Computed values

At the PBEsol level, Pb2Cd2S3Te (Cm) shows a bulk modulus of 54 GPa.

According to PET-OMat-S (machine-learned potential), Cu3HgAl8 (Pm-3m) has a bulk modulus of 86 GPa.

At the PBEsol level, BaRu2AsP (I4mm) shows a bulk modulus of 92 GPa.

According to PBEsol, Bi1 Cd1 F6 Rb1 (P312, No. 149) has a bulk modulus of 23 GPa.

At the MACE-MPA-0 (machine-learned potential) level, Cr3 Mo1 Ru2 (R-3m, No. 166) shows a bulk modulus of 320 GPa.

According to MACE-MPA-0 (machine-learned potential), Cu2 Ni1 W1 (P4mm, No. 99) has a bulk modulus of 181 GPa.

According to PBEsol, Hf1 N6 V1 Zr4 (P3m1, No. 156) (remark: not the ground state; doubtful) has a bulk modulus of 276 GPa.

According to PET-OMAD-S (machine-learned potential), MgZn4S5 (I-4) has a bulk modulus of 71 GPa.

At the PET-OMAD-S (machine-learned potential) level, Hf1 Pt1 Si1 (Imm2, No. 44) shows a bulk modulus of 180 GPa.

At the MACE-MPA-0 (machine-learned potential) level, Nb1 Pd2 Pt1 (P4/mmm, No. 123) shows a bulk modulus of 185 GPa.

According to HSE06, Ti2ZnGa (I4/mmm) has a bulk modulus of 123 GPa.

At the PET-MAD-S 1.6 (machine-learned potential) level, Au2 Mg1 Sn1 Sr1 (I-4m2, No. 119) shows a bulk modulus of 67 GPa.

At the PBEsol level, In1 Rh1 Ru1 Sn1 (F-43m, No. 216) shows a bulk modulus of 182 GPa.

At the SevenNet-0 (machine-learned potential) level, Mo4 Nb1 Ti1 (F-43m, No. 216) shows a bulk modulus of 183 GPa.

According to PBEsol, Ca6 O8 Zr1 (Fm-3m, No. 225) has a bulk modulus of 107 GPa.

At the PBEsol level, Cs2 Mg1 Te4 Ti1 (I-42m, No. 121) shows a bulk modulus of 18 GPa.